La$_3$NbO$_7$ (Pnma) by DFT-r2SCAN (remark: without LO-TO splitting) → highest phonon wavenumber at q = 0 (without LO–TO splitting) 821 cm^-1
FeAlSe3 (Cmc21) by SevenNet-l3i5 (machine-learned potential) (remark: doubtful: it relaxed to a cell whose proportions differ from the given one's by over 8%; without LO-TO splitting) → highest phonon wavenumber at q = 0 (without LO–TO splitting) 367 cm^-1
Ba2GeS3 (C2/c) by DFT (LDA) (remark: without LO-TO splitting) → highest phonon wavenumber at q = 0 (without LO–TO splitting) 279 cm^-1
Sc2CoSn (P4/mmm) by MACE-MPA-0 (machine-learned potential) (remark: without LO-TO splitting) → highest phonon wavenumber at q = 0 (without LO–TO splitting) 221 cm^-1
MgHgPt$_3$Si (R3m) by PET-OMAD-S (machine-learned potential) (remark: without LO-TO splitting) → highest phonon wavenumber at q = 0 (without LO–TO splitting) 344 cm^-1
NaLi$_2$IrH$_6$ (P$\bar{3}$m1) by DFT-PBEsol (remark: without LO-TO splitting) → highest phonon wavenumber at q = 0 (without LO–TO splitting) 2064 cm^-1
BaGdGe$_2$ (Cmcm) by PET-OMat-S (machine-learned potential) (remark: without LO-TO splitting) → highest phonon wavenumber at q = 0 (without LO–TO splitting) 190 cm^-1
Re$_4$Fe$_2$PtPd$_3$ (P4mm) by PET-OMat-S (machine-learned potential) (remark: without LO-TO splitting) → highest phonon wavenumber at q = 0 (without LO–TO splitting) 251 cm^-1
Y$_2$Mn$_3$OsSi$_4$ (P$\bar{4}$m2) by PET-OMat-S (machine-learned potential) (remark: without LO-TO splitting) → highest phonon wavenumber at q = 0 (without LO–TO splitting) 408 cm^-1
Lu2Ge2Te7 (C2/m) by PET-OMAD-S (machine-learned potential) (remark: without LO-TO splitting) → highest phonon wavenumber at q = 0 (without LO–TO splitting) 200 cm^-1
Zr$_6$WPd (I4/mmm) by DFT-PBEsol (remark: without LO-TO splitting) → highest phonon wavenumber at q = 0 (without LO–TO splitting) 194 cm^-1
Sn2N2BrI (Pmm2) by PET-OMAD-S+D3(BJ) (machine-learned potential) (remark: without LO-TO splitting) → highest phonon wavenumber at q = 0 (without LO–TO splitting) 754 cm^-1
ZrTaN$_2$ (Pmma) by PET-OMAD-S (machine-learned potential) (remark: without LO-TO splitting) → highest phonon wavenumber at q = 0 (without LO–TO splitting) 656 cm^-1
SnMg7S6Se2 (P3m1) by PET-MAD-S 1.6 (machine-learned potential) (remark: without LO-TO splitting) → highest phonon wavenumber at q = 0 (without LO–TO splitting) 385 cm^-1
AgSmS$_2$ (R$\bar{3}$m) by MACE-MPA-0 (machine-learned potential) (remark: without LO-TO splitting) → highest phonon wavenumber at q = 0 (without LO–TO splitting) 254 cm^-1
UCd$_2$P$_2$O$_{10}$ (C2/m) by DFT-PBEsol (remark: without LO-TO splitting) → highest phonon wavenumber at q = 0 (without LO–TO splitting) 1049 cm^-1